Calculated properties

compound, space group, system, functional, result
Al2B3N3P2, Cm, -, LAK, hole mass (harmonic mean over directions) 0.444 m_e
Sn4SiGe3, P3m1, +1.2% shear strain between [0001] and [11-20], GFN1-xTB (tight binding), energy relative to the unstrained cell 0.247 meV/atom; shear stress 0.225 GPa